crystal  space group  case  method  remark  result
GeBrI  P3m1  neutral I vacancy, 27-atom cell, from the pure elements  DFT (r2SCAN)  doubtful: it includes the strain energy of another functional's geometry  formation energy 2.43 eV
(112̄0)-oriented TaWC surface  P3m1, No. 156  t_film = 4.6 Å  DFT (PBE)  -  density of states within about 0.2 eV of the Fermi level 0.823 states/eV per atom